DFT results

O vacancy complexed with NH near the amorphous SiO2/monolayer MoS2 interface, at a depth of 1.8 Å in amorphous SiO2 from interface 1 | HISS (remark: one site in one model; shallow levels aren't counted) | stable charge across the gap of monolayer MoS2 0.00 e